Computed values

When orthorhombic GeNi2Si (Pmc21) is calculated with DFT (PBE), the volume is 13.0 Å³/atom.